Computed values

a-InZnO (In:Zn = 1:3), O atom (bonded to 1 In and 3 Zn at 1.99 to 2.17 Å), quenched structure 3, no defects by HSE06 on r2SCAN geometries (remark: such values missed their lab check; a learned potential made the glass) => quadrupole coupling C_Q of ¹⁷O -2.54 MHz
gamma-InSe (R3m), Znᵢ by r2SCAN+rVV10 with HSE06 band edges (remark: a lower state may be missing; a charge may not be stable) => zero phonon line (hole capture at charge +1) 0.85 eV, relaxation energy (hole capture at charge +1) 0.50 eV
AlN (P63mc), basal 30° Shockley partial, Burgers vector 1/3⟨1-100⟩, line along ⟨11-20⟩, glide plane (0001), core structure: Al core: glide set, with its core atoms paired along the line; N core: glide set, unreconstructed, dipole array with cores 14 Å apart by r2SCAN (remark: not checked against measurements; the cell has little or no gap, so it may not be converged) => smallest bond angle (at the N core) 97 degrees, largest bond angle (at the N core) 133 degrees
amorphous HfO₂ capacitor with Ti₃AlC(001) electrodes, O atom (bonded to 4 Hf at 2.09 to 2.55 Å and 1 Ti at 2.42 Å; 2.4 Å into the amorphous HfO2 from the electrode's outer plane) in a stack by PBEsol ΔSCF on r2SCAN geometries (remark: atoms' shifts narrowly missed their lab check; one small model of the interface; the stack's own moments are left out; the shift's zero is unsure by a few tenths of an eV) => core-level O 1s binding-energy shift (relative to the mean line 3 to 5.5 Å from the metal in the amorphous HfO2) 0.77 eV, initial-state part of the O 1s shift (relative to the mean line 3 to 5.5 Å from the metal in the amorphous HfO2) 1.09 eV, final-state (screening) part of the O 1s shift (relative to the mean line 3 to 5.5 Å from the metal in the amorphous HfO2) -0.32 eV